An In atom (bonded to 6 O; 2.89 Å from the defect) at an O vacancy holding two H (charge +2; as one H on metal and a hydroxyl; the missing O was bonded to 1 In and 2 Ga; nearest metals Ga at 1.8 Å, Ga at 1.9 Å, In at 2.4 Å, Ga at 3.4 Å and In at 3.8 Å) in amorphous In-Ga oxide (In:Ga = 1:1) was studied in LAK on r²SCAN geometries (remark: such values missed their lab check, which had only other elements; a learned potential made the glass), where its ¹¹⁵In NMR quadrupolar coupling parameter C_Q equals 194 MHz.

An In atom (bonded to 4 O; to 5 O without the defect; 2.58 Å from the defect) at an O vacancy (charge 0; the missing O was bonded to 2 In and 1 Ga; nearest metals Ga at 1.2 Å, In at 1.8 Å, In at 2.6 Å, Ga at 3.3 Å and Zn at 3.6 Å) in low-density amorphous InGaZnO<sub>4</sub> (5.53 g/cm³) was studied in LAK on r²SCAN geometries (remark: such values missed their lab check, which had only other elements; a learned potential made the glass; the sign means little, as η is near 1), where its ¹¹⁵In NMR quadrupolar coupling parameter C_Q equals -151 MHz.

An In atom (bonded to 6 O at 2.07 to 2.39 Å) in amorphous In-Ga-Zn oxide (In:Ga:Zn = 2:2:1) (defect-free, quenched sample 1) was studied in HSE06 on r²SCAN geometries (remark: such values missed their lab check, which had only other elements; a learned potential made the glass; the sign means little, as η is near 1), where its ¹¹⁵In NMR quadrupolar coupling parameter C_Q equals -293 MHz.

An In atom (neighbours O at 2.08, 2.15, 2.18, 2.22, 2.29 and 2.34 Å; nearest metal In at 3.23 Å; 3.3 Å from the defect) at an O vacancy (charge +2; the missing O was bonded to 3 In and 1 Zn; nearest metals Zn at 1.9 Å, In at 2.1 Å, In at 2.4 Å, In at 2.9 Å and In at 3.3 Å) in amorphous In-Zn-O with In:Zn = 2:1 was studied in LAK on r²SCAN geometries (remark: such values missed their lab check, which had only other elements; a learned potential made the glass; includes a lasting rearrangement of the glass), where its ¹¹⁵In NMR quadrupolar coupling parameter C_Q equals -209 MHz and its quadrupole asymmetry parameter η equals 0.66.

An In atom (bonded to 5 O at 2.04 to 2.24 Å) in amorphous form of In<sub>2</sub>O<sub>3</sub> (no defects, quench #1) was studied in r²SCAN with semicore states (remark: such values missed their lab check, which had only other elements; a learned potential made the glass), where its ¹¹⁵In NMR quadrupolar coupling parameter C_Q equals 327 MHz.

An In atom (bonded to 5 O; 2.68 Å from the defect) at interstitial H (charge -1; as H on metal; nearest metals Zn at 1.7 Å, Zn at 1.7 Å, In at 2.7 Å, In at 3.0 Å and Zn at 3.0 Å) in amorphous In-Zn-O with In:Zn = 1:5 was studied in r²SCAN (remark: such values missed their lab check, which had only other elements; a learned potential made the glass; usually not the lowest form at this charge), where its ¹¹⁵In NMR quadrupolar coupling parameter C_Q equals 293 MHz and its quadrupole asymmetry parameter η equals 0.35.

Within r²SCAN, an In atom (bonded to 6 O; 3.80 Å from the defect) at an O vacancy holding two H (charge 0; as two H on metals; the missing O was bonded to 3 In; nearest metals In at 1.9 Å, In at 2.1 Å, In at 2.1 Å, In at 3.7 Å and In at 3.7 Å) in amorphous In-Ga-O with In:Ga = 3:1 (remark: such values missed their lab check, which had only other elements; a learned potential made the glass) is found to have a ¹¹⁵In NMR quadrupolar coupling parameter C_Q of 200 MHz and a quadrupole asymmetry parameter η of 0.81.

An In atom (bonded to 5 O; 3.16 Å from the defect) at an O vacancy holding one H (charge +1; as H on metal; the missing O was bonded to 1 In and 2 Zn; nearest metals Zn at 1.9 Å, In at 2.0 Å, Zn at 2.0 Å, In at 3.2 Å and Zn at 3.3 Å) in amorphous In-Zn oxide (In:Zn = 1:2) was studied in LAK on r²SCAN geometries (remark: such values missed their lab check, which had only other elements; a learned potential made the glass), where its ¹¹⁵In NMR quadrupolar coupling parameter C_Q equals 305 MHz.

Within r²SCAN, an In atom (bonded to 6 O; 3.72 Å from the defect) at interstitial H (charge -1; as H on metal; nearest metals Zn at 1.6 Å, In at 1.9 Å, In at 2.9 Å, Zn at 3.1 Å and In at 3.5 Å) in amorphous In-Zn-O with In:Zn = 5:1 (remark: such values missed their lab check, which had only other elements; a learned potential made the glass; usually not the lowest form at this charge) is found to have a ¹¹⁵In NMR quadrupolar coupling parameter C_Q of 253 MHz and a quadrupole asymmetry parameter η of 0.34.

An In atom (bonded to 6 O; to 5 O without the defect; 2.76 Å from the defect) at interstitial H (charge -1; as a hydroxyl; nearest metals Zn at 2.3 Å, Zn at 2.5 Å, In at 2.8 Å, In at 2.8 Å and Zn at 2.9 Å) in In-Ga-Zn oxide (amorphous, 3:1:2 metal atomic ratio) was studied in r²SCAN (remark: such values missed their lab check, which had only other elements; a learned potential made the glass; it may ionize in a larger cell; metals trap two of the electrons, and in HSE06 such forms are almost never as stable as charge +1), where its ¹¹⁵In NMR quadrupolar coupling parameter C_Q equals -340 MHz and its quadrupole asymmetry parameter η equals 0.54.

An In atom (bonded to 5 O; 3.09 Å from the defect) at interstitial H (charge -1; as H on metal; nearest metals In at 1.9 Å, In at 2.0 Å, Ga at 2.8 Å, In at 3.0 Å and In at 3.1 Å) in In-Ga-Zn oxide (amorphous, 4:1:1 metal atomic ratio) was studied in LAK on r²SCAN geometries (remark: such values missed their lab check, which had only other elements; a learned potential made the glass; usually not the lowest form at this charge), where its ¹¹⁵In NMR quadrupolar coupling parameter C_Q equals -171 MHz.

Within r²SCAN with semicore states, an In atom (bonded to 6 O at 2.07 to 2.51 Å) in In-Ga-Zn oxide (amorphous, 3:1:1 metal atomic ratio) (no defects, quench #1) (remark: such values missed their lab check, which had only other elements; a learned potential made the glass) is found to have a ¹¹⁵In NMR quadrupolar coupling parameter C_Q of -327 MHz.

An In atom (bonded to 6 O; 3.49 Å from the defect) at an O vacancy (charge +2; the missing O was bonded to 2 In and 2 Ga; nearest metals In at 2.2 Å, Ga at 2.2 Å, Ga at 2.3 Å, In at 2.4 Å and In at 3.0 Å) in In-Ga-Zn oxide (amorphous, 3:2:1 metal atomic ratio) was studied in r²SCAN (remark: such values missed their lab check, which had only other elements; a learned potential made the glass; includes a lasting rearrangement of the glass), where its ¹¹⁵In NMR quadrupolar coupling parameter C_Q equals -180 MHz and its quadrupole asymmetry parameter η equals 0.21.

Within HSE06 on r²SCAN geometries, an In atom (bonded to 5 O; 3.30 Å from the defect) at interstitial H (charge +1; as a hydroxyl; nearest metals In at 2.6 Å, In at 2.7 Å, In at 2.7 Å, Ga at 2.9 Å and In at 3.0 Å) in amorphous In-Ga-Zn oxide (In:Ga:Zn = 10:1:1) (remark: such values missed their lab check, which had only other elements; a learned potential made the glass) is found to have a ¹¹⁵In NMR quadrupolar coupling parameter C_Q of -110 MHz.

An In atom (bonded to 6 O at 2.15 to 2.23 Å) in amorphous In-Zn-O with In:Zn = 1:1 (no defects, quench #3) was studied in r²SCAN with semicore states (remark: such values missed their lab check, which had only other elements; a learned potential made the glass), where its ¹¹⁵In NMR quadrupolar coupling parameter C_Q equals -112 MHz.

Within HSE06 on r²SCAN geometries, an In atom (bonded to 4 O; 3.34 Å from the defect) at an O vacancy (charge +2; the missing O was bonded to 2 In and 2 Zn; nearest metals Zn at 2.3 Å, In at 2.5 Å, Zn at 2.6 Å, In at 3.1 Å and In at 3.3 Å) in In-Ga-Zn oxide (amorphous, 4:2:3 metal atomic ratio) (remark: such values missed their lab check, which had only other elements; a learned potential made the glass) is found to have a ¹¹⁵In NMR quadrupolar coupling parameter C_Q of -362 MHz.